AlB2-type tantalum diboride (P6/mmm) by the RPA on formation and cohesion (on r2SCAN's orbitals) -> formation energy by the RPA -0.66 eV per atom, cohesive energy by the RPA 7.08 eV per atom [observed: formation enthalpy = -50.2 kcal/mol, or -0.726 eV/atom, cohesive energy = 502.9 kcal/mol (derived from the formation enthalpy)]